{"compound": "(0001) surface of β-Si3N4 with NH2 and NH coverages of 6.0 and 6.0 nm⁻²", "system": "surface N atom (bonded to 3 Si, and to Hf of the adsorbate; 1.2 Å below the adsorbate-free surface's top heavy atom) beside the adsorbed product of the step N-Hf(NH2)(NMe2)2* + NH3 → N-Hf(NH2)2(NMe2)* + HNMe2 (earlier: Hf(NMe2)4 binds at N-H and loses NMe2 as HNMe2, then NH3 replaces the grafted group's NMe2 with NH2, releasing HNMe2), θ = 0.67 nm⁻²", "method": "r2SCAN ΔSCF on r2SCAN+rVV10 geometries", "remark": "its lab check passed, but had no case like this; the product may have lower forms", "core-level N 1s binding energy (from the vacuum level of the adsorbate-free surface, calibrated to one measured line) [eV]": 400.68, "core-level N 1s binding-energy shift (relative to the substrate's own line) [eV]": 0.26, "initial-state part of the N 1s shift (relative to the substrate's own line) [eV]": 0.22, "final-state (screening) part of the N 1s shift (relative to the substrate's own line) [eV]": 0.04}
{"compound": "OH-terminated amorphous SiO2 (4.1 OH nm⁻²)", "system": "N atom (in C2H8NOSi; bonded to 2 C and Si) of the adsorbed product of the step O-SiH(NMe2)2* + H2O → O-SiH(NMe2)(OH)* + HNMe2 (earlier: SiH(NMe2)3 binds at O-H and loses NMe2 as HNMe2), θ = 0.69 nm⁻²", "method": "r2SCAN ΔSCF on r2SCAN+rVV10 geometries", "remark": "its lab check passed, but had no case like this; one small patch, and a learned potential made the glass; the surface is metastable, as it has a lower form; the product may have lower forms", "core-level N 1s binding energy (from the vacuum level of the adsorbate-free surface, calibrated to one measured line) [eV]": 404.17}